## C15 Cr2Nb
BLYP results
elastic constant C33: 256 GPa
elastic constant C44: 48.8 GPa
elastic constant C66: 48.8 GPa